DFT results

| compound | symmetry | theory | remark | V/N [Å³ per atom] |
|---|---|---|---|---|
| Ga$_{4}$Se$_{3}$S$_{2}$ | C2/m | PBEsol | - | 19.8 |
| Ru$_{3}$Ti$_{2}$Al | P$\bar{3}$m1 | r2SCAN | - | 14.0 |
| ordered Sr$_{0.2}$Ca$_{0.8}$O | C2/m | PBEsol | - | 14.2 |
| Mg$_{4}$Mn$_{3}$RuAl$_{4}$ | Immm | MACE-MPA-0 (machine-learned potential) | - | 18.8 |
| Ag2CuGeTe4 | I-42m | r2SCAN | - | 29.3 |
| InGaTe$_{3}$ | Cmc2$_{1}$ | PET-OMat-S+D3(BJ) (machine-learned potential) | - | 31.7 |
| PdNiBr6 | R-3 | r2SCAN | not the ground state | 24.9 |
| Sr2Cd4AlInSi2 | C2 | PBEsol | - | 23.1 |